Calculated properties

As3B4N (#215) by PBEsol => D_calc 5.118 g/cm³, mean distance to the closest neighbouring atom 1.836 Å, cell parameter a 4.506 Å, mean interatomic distance between nitrogen and its 4 nearest neighbouring atoms 1.710 Å, mean interatomic distance between arsenic and its 4 nearest neighbouring atoms 2.044 Å
Mg8SiSn3 (#221) by PBEsol => D_calc 3.287 g/cm³, mean distance to the closest neighbouring atom 2.829 Å, cell parameter a 6.637 Å, mean interatomic distance between silicon and its 8 nearest neighbouring atoms 2.806 Å, mean interatomic distance between tin and its 8 nearest neighbouring atoms 2.897 Å
CuBaAs (P-6m2) by PBEsol => D_calc 6.329 g/cm³, mean distance to the closest neighbouring atom 2.764 Å, cell parameter a 4.266 Å, cell parameter along the c axis 4.591 Å, Cu-site bond length averaged over the 3 nearest neighbours 2.463 Å
CN2Ti2V (#156) by PBEsol => D_calc 5.649 g/cm³, mean distance to the closest neighbouring atom 2.076 Å, cell parameter a 2.961 Å, cell parameter along the c axis 7.230 Å, V-site bond length averaged over the 6 nearest neighbours 2.073 Å
Al2BaSi2 (#139) by PBEsol => D_calc 3.865 g/cm³, mean distance to the closest neighbouring atom 2.719 Å, cell parameter a 4.245 Å, cell parameter along the c axis 11.80 Å, Al-site bond length averaged over the 4 nearest neighbours 2.558 Å
AlB3N4 (#215) by PBEsol => D_calc 3.441 g/cm³, mean distance to the closest neighbouring atom 1.637 Å, cell parameter a 3.819 Å, Al-site bond length averaged over the 4 nearest neighbours 1.778 Å
AlCTi2 MAX phase (#194) by PBEsol => D_calc 4.104 g/cm³, mean distance to the closest neighbouring atom 2.285 Å, cell parameter a 3.038 Å, cell parameter along the c axis 13.64 Å, Al-site bond length averaged over the 6 nearest neighbours 2.872 Å [measured: density 4.1 g/cm³ (211 MAX phase), a = 3.04, c = 13.6 Å (MAX phase)]
ScAlGaN3 (P3m1) by PBEsol => D_calc 5.266 g/cm³, mean distance to the closest neighbouring atom 2.106 Å, cell parameter a 3.023 Å, cell parameter along the c axis 7.320 Å, Al-site bond length averaged over the 6 nearest neighbours 2.080 Å
CuSn2 (#164) by PBEsol => D_calc 7.802 g/cm³, mean distance to the closest neighbouring atom 2.664 Å, cell parameter a 3.565 Å, cell parameter along the c axis 5.821 Å, Sn-site bond length averaged over the 12 nearest neighbours 3.246 Å
MoNbP3Ta (#174) by PBEsol => D_calc 8.513 g/cm³, mean distance to the closest neighbouring atom 2.480 Å, cell parameter a 5.654 Å, cell parameter along the c axis 3.261 Å, Nb-site bond length averaged over the 6 nearest neighbours 2.503 Å
CMoW (#119) by PBEsol => D_calc 13.32 g/cm³, mean distance to the closest neighbouring atom 2.068 Å, cell parameter a 4.270 Å, cell parameter along the c axis 7.984 Å, W-site bond length averaged over the 3 nearest neighbours 2.108 Å
AlCoCuTa (#99) by PBEsol => D_calc 10.54 g/cm³, mean distance to the closest neighbouring atom 2.503 Å, cell parameter a 2.809 Å, cell parameter along the c axis 6.596 Å, Ta-site bond length averaged over the 13 nearest neighbours 2.763 Å
C3Ta2Zr (#164) by PBEsol => D_calc 11.81 g/cm³, mean distance to the closest neighbouring atom 2.239 Å, cell parameter a 3.186 Å, cell parameter along the c axis 7.824 Å, Zr-site bond length averaged over the 6 nearest neighbours 2.310 Å
AlMoNiRu (#99) by PBEsol => D_calc 8.985 g/cm³, mean distance to the closest neighbouring atom 2.537 Å, cell parameter a 2.804 Å, cell parameter along the c axis 6.644 Å, Mo-site bond length averaged over the 14 nearest neighbours 2.796 Å
zinc aluminate spinel, under uniaxial strain of +2.4% in the [001] direction by PBEsol => D_calc 4.553 g/cm³, mean distance to the closest neighbouring atom 1.919 Å, smallest first-neighbour distance of oxygen 1.913 Å, d_max from O to its first coordination shell 1.955 Å, mean transverse strain ε_trans -0.824 % [measured: unstrained ZnAl2O4 (gahnite, cubic spinel, Fd-3m): density 4.6 g/cm³ (mineral, specific gravity)]
BiIn4P3 (#215) by PBEsol => D_calc 5.605 g/cm³, mean distance to the closest neighbouring atom 2.613 Å, cell parameter a 6.087 Å, Bi-site bond length averaged over the 4 nearest neighbours 2.793 Å